Relaxed structures from a DFT study of H2 adsorbed on Ru(0001) precovered with 11.8 F per nm²

They can include metastable forms and reference structures, such as a clean host or a free molecule. Learned potentials proposed many of the starting structures, and made any amorphous part.

A slab (F12H2Ru64), relaxed in rev-vdW-DF2 with the first 32 atoms held:
78
Lattice="10.8425 0 0 -5.4212 9.3898 0 0 0 22.5" pbc="T T F"
Ru 0 1.565 6
Ru 2.711 1.565 6
Ru 5.421 1.565 6
Ru 8.132 1.565 6
Ru -1.355 3.912 6
Ru 1.355 3.912 6
Ru 4.066 3.912 6
Ru 6.777 3.912 6
Ru -2.711 6.26 6
Ru 0 6.26 6
Ru 2.711 6.26 6
Ru 5.421 6.26 6
Ru -4.066 8.607 6
Ru -1.355 8.607 6
Ru 1.355 8.607 6
Ru 4.066 8.607 6
Ru 1.355 0.783 8.138
Ru 4.066 0.783 8.138
Ru 6.777 0.783 8.138
Ru 9.487 0.783 8.138
Ru 0 3.13 8.138
Ru 2.711 3.13 8.138
Ru 5.421 3.13 8.138
Ru 8.132 3.13 8.138
Ru -1.355 5.477 8.138
Ru 1.355 5.477 8.138
Ru 4.066 5.477 8.138
Ru 6.777 5.477 8.138
Ru -2.711 7.825 8.138
Ru 0 7.825 8.138
Ru 2.711 7.825 8.138
Ru 5.421 7.825 8.138
Ru -0.004 1.569 10.262
Ru 2.723 1.57 10.262
Ru 5.428 1.566 10.272
Ru 8.139 1.565 10.274
Ru -1.352 3.904 10.265
Ru 1.37 3.908 10.317
Ru 4.073 3.914 10.267
Ru 6.787 3.91 10.307
Ru -2.715 6.265 10.265
Ru 0.008 6.262 10.261
Ru 2.71 6.25 10.262
Ru 5.425 6.269 10.27
Ru -4.067 8.598 10.268
Ru -1.345 8.61 10.303
Ru 1.346 8.604 10.269
Ru 4.077 8.61 10.273
Ru 9.52 0.739 12.309
Ru 1.384 0.797 12.302
Ru 4.075 0.825 12.321
Ru 6.796 0.763 12.329
Ru -0.076 3.101 12.342
Ru 2.84 3.074 12.348
Ru 5.381 3.118 12.326
Ru -1.387 5.472 12.305
Ru 4.06 5.495 12.324
Ru 6.764 5.545 12.315
Ru -2.734 7.814 12.318
Ru 2.725 7.826 12.291
Ru 8.243 3.07 12.363
Ru 1.317 5.562 12.351
Ru 0.056 7.744 12.384
Ru 5.435 7.848 12.366
F 1.434 3.847 13.74
F 6.806 3.833 13.781
F -1.288 8.652 13.828
F 6.783 7.02 13.937
F 4.098 2.402 13.965
F -1.328 2.596 14.001
F 4.756 9.069 14.009
F 0.777 6.666 14.056
H 2.979 7.497 14.147
H 2.595 8.21 14.148
F 6.755 0.821 14.243
F 1.633 0.928 14.189
F -1.575 5.436 14.197
F 4.08 5.426 14.241

A slab (F12H2Ru64), relaxed in rev-vdW-DF2 with the first 32 atoms held:
78
Lattice="10.8425 0 0 -5.4212 9.3898 0 0 0 22.5" pbc="T T F"
Ru 0 1.565 6
Ru 2.711 1.565 6
Ru 5.421 1.565 6
Ru 8.132 1.565 6
Ru -1.355 3.912 6
Ru 1.355 3.912 6
Ru 4.066 3.912 6
Ru 6.777 3.912 6
Ru -2.711 6.26 6
Ru 0 6.26 6
Ru 2.711 6.26 6
Ru 5.421 6.26 6
Ru -4.066 8.607 6
Ru -1.355 8.607 6
Ru 1.355 8.607 6
Ru 4.066 8.607 6
Ru 1.355 0.783 8.138
Ru 4.066 0.783 8.138
Ru 6.777 0.783 8.138
Ru 9.487 0.783 8.138
Ru 0 3.13 8.138
Ru 2.711 3.13 8.138
Ru 5.421 3.13 8.138
Ru 8.132 3.13 8.138
Ru -1.355 5.477 8.138
Ru 1.355 5.477 8.138
Ru 4.066 5.477 8.138
Ru 6.777 5.477 8.138
Ru -2.711 7.825 8.138
Ru 0 7.825 8.138
Ru 2.711 7.825 8.138
Ru 5.421 7.825 8.138
Ru 0.006 1.568 10.269
Ru 2.707 1.567 10.27
Ru 5.428 1.568 10.269
Ru 8.128 1.567 10.27
Ru -1.35 3.909 10.3
Ru 1.356 3.905 10.269
Ru 4.072 3.909 10.299
Ru 6.777 3.905 10.269
Ru -2.704 6.263 10.269
Ru -0.004 6.262 10.27
Ru 2.717 6.263 10.269
Ru 5.417 6.262 10.27
Ru -4.06 8.604 10.303
Ru -1.355 8.601 10.269
Ru 1.361 8.604 10.301
Ru 4.066 8.601 10.268
Ru 1.349 0.81 12.322
Ru 4.068 0.782 12.318
Ru 6.771 0.806 12.32
Ru 9.488 0.783 12.319
Ru 2.693 3.125 12.32
Ru 8.112 3.124 12.319
Ru -1.361 5.497 12.32
Ru 1.357 5.476 12.318
Ru 4.061 5.494 12.32
Ru 6.778 5.476 12.318
Ru -0.025 7.819 12.322
Ru 5.393 7.816 12.322
Ru 0.069 3.089 12.358
Ru 5.488 3.091 12.357
Ru -2.632 7.78 12.359
Ru 2.785 7.784 12.359
F -1.288 3.88 13.85
F -4.004 8.558 13.832
F 1.418 8.563 13.843
F 1.341 2.355 13.947
F 6.766 2.351 13.947
F 4.129 3.877 13.855
F -1.366 7.052 13.952
F 4.058 7.054 13.951
F 4.078 0.779 14.224
F 9.492 0.78 14.224
F 1.36 5.476 14.223
F 6.781 5.476 14.223
H 2.271 0.622 16.346
H 1.551 0.581 16.554

A slab (F12H2Ru64), relaxed in rev-vdW-DF2 with the first 32 atoms held:
78
Lattice="10.8425 0 0 -5.4212 9.3898 0 0 0 22.5" pbc="T T F"
Ru 0 1.565 6
Ru 2.711 1.565 6
Ru 5.421 1.565 6
Ru 8.132 1.565 6
Ru -1.355 3.912 6
Ru 1.355 3.912 6
Ru 4.066 3.912 6
Ru 6.777 3.912 6
Ru -2.711 6.26 6
Ru 0 6.26 6
Ru 2.711 6.26 6
Ru 5.421 6.26 6
Ru -4.066 8.607 6
Ru -1.355 8.607 6
Ru 1.355 8.607 6
Ru 4.066 8.607 6
Ru 1.355 0.783 8.138
Ru 4.066 0.783 8.138
Ru 6.777 0.783 8.138
Ru 9.487 0.783 8.138
Ru 0 3.13 8.138
Ru 2.711 3.13 8.138
Ru 5.421 3.13 8.138
Ru 8.132 3.13 8.138
Ru -1.355 5.477 8.138
Ru 1.355 5.477 8.138
Ru 4.066 5.477 8.138
Ru 6.777 5.477 8.138
Ru -2.711 7.825 8.138
Ru 0 7.825 8.138
Ru 2.711 7.825 8.138
Ru 5.421 7.825 8.138
Ru 0.006 1.568 10.269
Ru 2.707 1.567 10.27
Ru 5.428 1.568 10.269
Ru 8.128 1.567 10.27
Ru -1.35 3.909 10.299
Ru 1.356 3.905 10.269
Ru 4.072 3.909 10.299
Ru 6.777 3.905 10.269
Ru -2.704 6.263 10.269
Ru -0.004 6.262 10.27
Ru 2.717 6.263 10.269
Ru 5.417 6.262 10.27
Ru -4.06 8.604 10.303
Ru -1.355 8.601 10.269
Ru 1.361 8.604 10.302
Ru 4.066 8.601 10.268
Ru 1.348 0.81 12.321
Ru 4.067 0.782 12.319
Ru 6.771 0.806 12.32
Ru 9.488 0.783 12.319
Ru 2.693 3.126 12.32
Ru 8.113 3.124 12.319
Ru -1.361 5.496 12.32
Ru 1.357 5.476 12.318
Ru 4.061 5.494 12.32
Ru 6.778 5.476 12.318
Ru -0.025 7.818 12.322
Ru 5.392 7.816 12.322
Ru 0.068 3.089 12.358
Ru 5.487 3.091 12.357
Ru -2.632 7.78 12.359
Ru 2.786 7.784 12.359
F -4.003 8.555 13.831
F 1.418 8.562 13.842
F 1.342 2.358 13.946
F 6.766 2.35 13.947
F -1.288 3.88 13.851
F 4.13 3.878 13.855
F -1.366 7.052 13.953
F 4.058 7.054 13.951
F 4.069 0.778 14.225
F 9.491 0.78 14.224
F 1.359 5.476 14.222
F 6.781 5.476 14.223
H 1.998 0.628 16.365
H 1.256 0.641 16.484

A slab (F12H2Ru64), relaxed in rev-vdW-DF2 with the first 32 atoms held:
78
Lattice="10.8425 0 0 -5.4212 9.3898 0 0 0 22.5" pbc="T T F"
Ru 0 1.565 6
Ru 2.711 1.565 6
Ru 5.421 1.565 6
Ru 8.132 1.565 6
Ru -1.355 3.912 6
Ru 1.355 3.912 6
Ru 4.066 3.912 6
Ru 6.777 3.912 6
Ru -2.711 6.26 6
Ru 0 6.26 6
Ru 2.711 6.26 6
Ru 5.421 6.26 6
Ru -4.066 8.607 6
Ru -1.355 8.607 6
Ru 1.355 8.607 6
Ru 4.066 8.607 6
Ru 1.355 0.783 8.138
Ru 4.066 0.783 8.138
Ru 6.777 0.783 8.138
Ru 9.487 0.783 8.138
Ru 0 3.13 8.138
Ru 2.711 3.13 8.138
Ru 5.421 3.13 8.138
Ru 8.132 3.13 8.138
Ru -1.355 5.477 8.138
Ru 1.355 5.477 8.138
Ru 4.066 5.477 8.138
Ru 6.777 5.477 8.138
Ru -2.711 7.825 8.138
Ru 0 7.825 8.138
Ru 2.711 7.825 8.138
Ru 5.421 7.825 8.138
Ru -0.004 1.564 10.267
Ru 2.701 1.571 10.265
Ru 5.43 1.57 10.265
Ru 8.125 1.563 10.273
Ru -1.354 3.912 10.314
Ru 1.354 3.917 10.267
Ru 4.061 3.911 10.315
Ru 6.774 3.907 10.263
Ru 2.716 6.245 10.263
Ru -2.707 6.265 10.263
Ru -0.002 6.266 10.273
Ru 5.414 6.264 10.263
Ru -4.067 8.613 10.315
Ru -1.355 8.597 10.265
Ru 1.349 8.611 10.27
Ru 4.081 8.61 10.263
Ru 6.745 0.735 12.318
Ru 4.041 0.797 12.302
Ru 9.469 0.767 12.326
Ru 1.333 0.861 12.331
Ru 0.086 3.08 12.342
Ru 2.633 3.111 12.331
Ru 8.043 3.089 12.335
Ru 1.36 5.502 12.326
Ru 6.796 5.466 12.304
Ru -1.365 5.574 12.336
Ru 2.722 7.816 12.281
Ru 0.025 7.876 12.317
Ru 5.513 3.087 12.355
Ru 4.094 5.557 12.356
Ru -2.627 7.767 12.355
Ru 5.366 7.761 12.357
F -1.298 3.878 13.741
F 4.056 3.85 13.768
F -4.017 8.648 13.767
F 1.304 2.376 13.971
F 6.777 2.534 13.987
F -1.523 6.944 13.988
F 0.629 9.024 14.037
F 4.664 6.697 14.064
H 2.268 8.056 14.14
F 9.521 0.838 14.236
F 3.784 0.945 14.187
F 1.324 5.429 14.236
F 6.953 5.373 14.196
H 2.976 7.676 14.178

A slab (F12H2Ru64), relaxed in rev-vdW-DF2 with the first 32 atoms held:
78
Lattice="10.8425 0 0 -5.4212 9.3898 0 0 0 22.5" pbc="T T F"
Ru 0 1.565 6
Ru 2.711 1.565 6
Ru 5.421 1.565 6
Ru 8.132 1.565 6
Ru -1.355 3.912 6
Ru 1.355 3.912 6
Ru 4.066 3.912 6
Ru 6.777 3.912 6
Ru -2.711 6.26 6
Ru 0 6.26 6
Ru 2.711 6.26 6
Ru 5.421 6.26 6
Ru -4.066 8.607 6
Ru -1.355 8.607 6
Ru 1.355 8.607 6
Ru 4.066 8.607 6
Ru 1.355 0.783 8.138
Ru 4.066 0.783 8.138
Ru 6.777 0.783 8.138
Ru 9.487 0.783 8.138
Ru 0 3.13 8.138
Ru 2.711 3.13 8.138
Ru 5.421 3.13 8.138
Ru 8.132 3.13 8.138
Ru -1.355 5.477 8.138
Ru 1.355 5.477 8.138
Ru 4.066 5.477 8.138
Ru 6.777 5.477 8.138
Ru -2.711 7.825 8.138
Ru 0 7.825 8.138
Ru 2.711 7.825 8.138
Ru 5.421 7.825 8.138
Ru -0.003 1.555 10.269
Ru 2.702 1.563 10.265
Ru 5.439 1.564 10.258
Ru 8.134 1.573 10.323
Ru -1.355 3.918 10.264
Ru 1.353 3.907 10.252
Ru 4.069 3.906 10.252
Ru 6.777 3.915 10.264
Ru -2.709 6.263 10.27
Ru -0.003 6.267 10.321
Ru 2.713 6.255 10.255
Ru 5.425 6.267 10.315
Ru -4.07 8.61 10.273
Ru -1.349 8.6 10.267
Ru 1.348 8.617 10.266
Ru 4.076 8.615 10.269
Ru 1.392 0.829 12.321
Ru 4.052 0.808 12.295
Ru 0 3.133 12.312
Ru 5.412 3.123 12.31
Ru 2.704 3.159 12.277
Ru 8.126 3.238 12.331
Ru -1.429 5.444 12.335
Ru 1.433 5.42 12.32
Ru 4.005 5.431 12.311
Ru 6.85 5.436 12.34
Ru -2.704 7.848 12.329
Ru 2.703 7.781 12.296
Ru 6.704 0.712 12.367
Ru 9.568 0.704 12.38
Ru 0.022 7.934 12.371
Ru 5.39 7.927 12.382
F 8.144 1.644 13.737
F -0.035 6.242 13.748
F 5.494 6.239 13.765
F 2.707 4.552 13.943
F 8.119 4.699 13.974
F 4.82 9.051 14.047
H 3.605 0.746 14.142
H 4.234 1.262 14.12
F 0.553 9.092 14.06
F 1.546 1.035 14.221
F 5.467 3.202 14.229
F -0.104 3.264 14.207
F 2.687 7.509 14.18
F -2.687 7.724 14.234

A slab (F12H2Ru64), relaxed in rev-vdW-DF2 with the first 32 atoms held:
78
Lattice="10.8425 0 0 -5.4212 9.3898 0 0 0 22.5" pbc="T T F"
Ru 0 1.565 6
Ru 2.711 1.565 6
Ru 5.421 1.565 6
Ru 8.132 1.565 6
Ru -1.355 3.912 6
Ru 1.355 3.912 6
Ru 4.066 3.912 6
Ru 6.777 3.912 6
Ru -2.711 6.26 6
Ru 0 6.26 6
Ru 2.711 6.26 6
Ru 5.421 6.26 6
Ru -4.066 8.607 6
Ru -1.355 8.607 6
Ru 1.355 8.607 6
Ru 4.066 8.607 6
Ru 1.355 0.783 8.138
Ru 4.066 0.783 8.138
Ru 6.777 0.783 8.138
Ru 9.487 0.783 8.138
Ru 0 3.13 8.138
Ru 2.711 3.13 8.138
Ru 5.421 3.13 8.138
Ru 8.132 3.13 8.138
Ru -1.355 5.477 8.138
Ru 1.355 5.477 8.138
Ru 4.066 5.477 8.138
Ru 6.777 5.477 8.138
Ru -2.711 7.825 8.138
Ru 0 7.825 8.138
Ru 2.711 7.825 8.138
Ru 5.421 7.825 8.138
Ru 0.012 1.569 10.271
Ru 2.703 1.569 10.272
Ru 5.419 1.565 10.266
Ru 8.12 1.571 10.268
Ru -1.355 3.904 10.296
Ru 1.353 3.909 10.265
Ru 4.068 3.912 10.316
Ru 6.776 3.915 10.265
Ru -2.709 6.254 10.264
Ru -0.005 6.261 10.26
Ru 2.713 6.265 10.266
Ru 5.414 6.263 10.27
Ru -4.062 8.605 10.296
Ru -1.35 8.61 10.262
Ru 1.362 8.613 10.298
Ru 4.067 8.596 10.271
Ru 1.334 0.741 12.331
Ru 4.049 0.773 12.32
Ru 6.751 0.824 12.328
Ru 9.464 0.799 12.305
Ru 2.623 3.097 12.334
Ru 5.526 3.072 12.345
Ru 8.084 3.134 12.322
Ru -1.353 5.514 12.318
Ru 1.352 5.481 12.31
Ru 6.777 5.501 12.321
Ru 4.051 5.572 12.334
Ru -2.671 7.805 12.296
Ru -0.033 7.805 12.311
Ru 5.444 7.864 12.326
Ru 0.081 3.1 12.36
Ru 2.777 7.772 12.364
F 4.123 3.878 13.741
F -1.326 3.84 13.819
F 1.441 8.627 13.82
F -1.102 6.884 13.939
F 6.727 2.372 13.964
F 1.364 2.505 13.98
F 3.916 6.946 13.983
F -4.722 8.966 13.99
F 4.093 0.84 14.229
F 9.261 0.927 14.192
F 1.375 5.465 14.211
F 6.762 5.468 14.231
H -3.018 7.717 15.047
H -2.644 8.372 15.031

A slab (F12H2Ru64), relaxed in rev-vdW-DF2 with the first 32 atoms held:
78
Lattice="10.8425 0 0 -5.4212 9.3898 0 0 0 22.5" pbc="T T F"
Ru 0 1.565 6
Ru 2.711 1.565 6
Ru 5.421 1.565 6
Ru 8.132 1.565 6
Ru -1.355 3.912 6
Ru 1.355 3.912 6
Ru 4.066 3.912 6
Ru 6.777 3.912 6
Ru -2.711 6.26 6
Ru 0 6.26 6
Ru 2.711 6.26 6
Ru 5.421 6.26 6
Ru -4.066 8.607 6
Ru -1.355 8.607 6
Ru 1.355 8.607 6
Ru 4.066 8.607 6
Ru 1.355 0.783 8.138
Ru 4.066 0.783 8.138
Ru 6.777 0.783 8.138
Ru 9.487 0.783 8.138
Ru 0 3.13 8.138
Ru 2.711 3.13 8.138
Ru 5.421 3.13 8.138
Ru 8.132 3.13 8.138
Ru -1.355 5.477 8.138
Ru 1.355 5.477 8.138
Ru 4.066 5.477 8.138
Ru 6.777 5.477 8.138
Ru -2.711 7.825 8.138
Ru 0 7.825 8.138
Ru 2.711 7.825 8.138
Ru 5.421 7.825 8.138
Ru 0.01 1.569 10.291
Ru 2.712 1.559 10.282
Ru 5.428 1.564 10.295
Ru 8.134 1.557 10.267
Ru -1.342 3.92 10.263
Ru 1.359 3.914 10.27
Ru 4.074 3.915 10.269
Ru 6.772 3.916 10.264
Ru -2.698 6.254 10.307
Ru 0.004 6.261 10.266
Ru 2.721 6.258 10.308
Ru 5.424 6.254 10.263
Ru -4.06 8.612 10.259
Ru -1.354 8.61 10.273
Ru 1.362 8.613 10.265
Ru 4.064 8.614 10.265
Ru 4.081 0.788 12.31
Ru 9.489 0.783 12.311
Ru 2.723 3.124 12.324
Ru 5.438 3.124 12.323
Ru 8.156 3.14 12.304
Ru 0.006 3.151 12.314
Ru 1.314 5.47 12.324
Ru 6.727 5.463 12.328
Ru -0.003 7.843 12.323
Ru 5.405 7.822 12.307
Ru -2.737 7.889 12.326
Ru 2.698 7.89 12.317
Ru 1.403 0.723 12.37
Ru 6.826 0.77 12.362
Ru -1.24 5.427 12.354
Ru 4.175 5.418 12.355
F -2.637 6.192 13.775
F 2.769 6.199 13.786
F 0.078 1.589 13.858
F 5.919 1.833 13.934
F 2.708 9.364 13.94
F 0.012 4.745 13.962
F 5.429 4.779 13.969
F -3.107 9.12 13.992
F 2.684 3.193 14.231
F 8.273 3.205 14.203
F -0.008 7.824 14.233
F 5.317 7.784 14.208
H 4.239 0.625 15.048
H 3.852 1.274 15.005
